Computed values

1. SrCa2Mg (P4mm, no. 99): r²SCAN (remark: metallic, and in good metals electrons carry most of the heat) B/G 1.84, P-wave velocity VP 4.07 km s⁻¹, vt 2.29 km s⁻¹, average speed of sound 2.55 km s⁻¹, Debye temperature 221 K, lower limit of lattice thermal conductivity 0.41 W/m-K
2. Ta2FeRh9 (P4/mmm): r²SCAN (remark: metallic, and in good metals electrons carry most of the heat) B/G 1.80, P-wave velocity VP 5.96 km s⁻¹, vt 3.37 km s⁻¹, average speed of sound 3.75 km s⁻¹, Debye temperature 461 K, lower limit of lattice thermal conductivity 1.2 W/m-K
3. NbVW6 (Cmmm, no. 65): r²SCAN (remark: metallic, and in good metals electrons carry most of the heat) B/G 2.23, P-wave velocity VP 5.28 km s⁻¹, vt 2.79 km s⁻¹, average speed of sound 3.12 km s⁻¹, Debye temperature 371 K, lower limit of lattice thermal conductivity 0.96 W/m-K
4. Y2RhPt3Ge4 (P-4m2, no. 115): r²SCAN (remark: metallic, and in good metals electrons carry most of the heat) B/G 3.61, P-wave velocity VP 4.40 km s⁻¹, vt 1.98 km s⁻¹, average speed of sound 2.23 km s⁻¹, Debye temperature 253 K, lower limit of lattice thermal conductivity 0.67 W/m-K
5. ScCu5Ga7 (Imm2, no. 44): r²SCAN (remark: metallic, and in good metals electrons carry most of the heat) B/G 1.97, P-wave velocity VP 4.99 km s⁻¹, vt 2.74 km s⁻¹, average speed of sound 3.06 km s⁻¹, Debye temperature 374 K, lower limit of lattice thermal conductivity 0.99 W/m-K
6. Ta4Ir5Al (Pmmm): r²SCAN (remark: metallic, and in good metals electrons carry most of the heat) B/G 2.57, P-wave velocity VP 4.86 km s⁻¹, vt 2.46 km s⁻¹, average speed of sound 2.76 km s⁻¹, Debye temperature 329 K, lower limit of lattice thermal conductivity 0.87 W/m-K
7. CaGa2As2 (P63/mmc, no. 194): r²SCAN B/G 1.37, P-wave velocity VP 5.07 km s⁻¹, vt 3.08 km s⁻¹, average speed of sound 3.41 km s⁻¹, Debye temperature 357 K, lower limit of lattice thermal conductivity 0.78 W/m-K
8. Ca3In2Ga (P-3m1, no. 164): r²SCAN (remark: metallic, and in good metals electrons carry most of the heat) B/G 1.62, P-wave velocity VP 4.08 km s⁻¹, vt 2.37 km s⁻¹, average speed of sound 2.63 km s⁻¹, Debye temperature 261 K, lower limit of lattice thermal conductivity 0.55 W/m-K
9. NbWAl6 (P4/mmm, no. 123): r²SCAN (remark: metallic, and in good metals electrons carry most of the heat) B/G 1.48, P-wave velocity VP 6.85 km s⁻¹, vt 4.08 km s⁻¹, average speed of sound 4.52 km s⁻¹, Debye temperature 541 K, lower limit of lattice thermal conductivity 1.4 W/m-K
10. Sb2F13 (P-1, no. 2): r²SCAN+rVV10 (remark: metallic, and in good metals electrons carry most of the heat) B/G 2.22, P-wave velocity VP 2.42 km s⁻¹, vt 1.28 km s⁻¹, average speed of sound 1.43 km s⁻¹, Debye temperature 178 K, lower limit of lattice thermal conductivity 0.48 W/m-K
11. Ba2ScSbO6 (Fm-3m): r²SCAN B/G 1.53, P-wave velocity VP 6.70 km s⁻¹, vt 3.96 km s⁻¹, average speed of sound 4.39 km s⁻¹, Debye temperature 543 K, lower limit of lattice thermal conductivity 1.4 W/m-K
12. Ruddlesden–Popper Nd2Ti2O5S2: r²SCAN B/G 2.17, P-wave velocity VP 6.56 km s⁻¹, vt 3.51 km s⁻¹, average speed of sound 3.92 km s⁻¹, Debye temperature 466 K, lower limit of lattice thermal conductivity 1.2 W/m-K